First-principles data

| compound | symmetry | system | theory | remark | result |
|---|---|---|---|---|---|
| amorphous hydrogenated silicon carbonitride (a-SiCN:H) containing 39 at.% hydrogen (Si36N22C28H54 model) | - | reaction Si-N + H2 → Si-H + H-N of one molecule with one Si-N bond, one representative bond, length 1.77 Å, reacting Si center with 1 N and 3 C neighbors, departing N with 3 Si at 113° and 119° relative to the bond | r2SCAN+rVV10 | this method missed its lab check on reaction energies; the glass is a bond-switching model | reaction energy (from the free gas and the empty glass, negative if favourable) 1.23 eV |
| InGaZnO4 | P2/m | Ga on Zn's site next to a vacancy of O, with its cations ordered, on the O site with 3 In + 1 Zn neighbours at a mean 2.12 Å, net spin 1 μB at charge +2 and 0 μB at charge +1, in a metastable form at charge +1 | HSE06 hybrid DFT | one charge is never the lowest (negative U); the pair isn't bound at some charges; one vibration describes it poorly; such barriers missed their lab check, and real ones can be far lower | classical capture barrier from the configuration-coordinate curves (electron capture at charge +2) 0.00 eV; Marcus capture barrier (electron capture at charge +2) 0.02 eV; classical capture barrier from the configuration-coordinate curves (hole capture at charge +1) 0.11 eV; Marcus capture barrier (hole capture at charge +1) 0.14 eV |
| elemental rhodium | Fm-3m | under uniaxial tension along [110], all other stress components relaxed | DFT (PBEsol) | - | true tensile stress (at 11.2% tensile strain) 22.2 GPa; true tensile stress (at 12.5% tensile strain) 21.3 GPa |
| bare MgO(100) surface | - | O atom (in C2H3O2; bonded to C, and to Mg of the surface; accepting an H bond from O; one of 2 alike) of reacted acetic acid (split into C2H3O2 (on Mg) and H (on O)), adsorbed at an areal density of 0.71/nm² | PBEsol ΔSCF on r2SCAN+rVV10 geometries | other products may be lower | core-level O 1s binding energy (from the vacuum level of the adsorbate-free surface, calibrated to one measured line) 536.14 eV; core-level O 1s binding-energy shift (relative to the substrate's own line) 2.10 eV |